DFT results

LDA gives La2IrNi in #160 a density of states within about 0.2 eV of the Fermi energy of 0.997 states/eV per atom.
HSE06 gives Zn3TeN4 in #121 (remark: without LO-TO splitting) a highest optical phonon frequency at Γ of 718 cm^-1.